First-principles data

Ba$_4$FeCuO$_6$ (C2/m) by r2SCAN (remark: doubtful) → hole effective mass (harmonic mean over directions) 1.536 mₑ
RuNi (P4/nmm) by r2SCAN → basal-plane resistivity due to electron-phonon scattering at 300 K 9.927 μΩ cm, phonon-limited electrical resistivity ρ$_c$ at 300 K 13.42 μΩ cm, λ$_e$-ph 0.456, electron MFP at 300 K 4.775 nm